First-principles data

Q: What does DFT (PBE) give for TiCr2Si6 in No. 21?
A: The DOS near E_F (about ±0.2 eV) is 0.573 states/eV per atom.